AlB2-type ScB2 (space group P6/mmm) (-1.5% uniaxial strain along [1-100]) was studied in DFT-PBEsol, where its frequency of the lowest Γ-point optical mode (negative values denote imaginary frequencies) equals 428.8 cm^-1.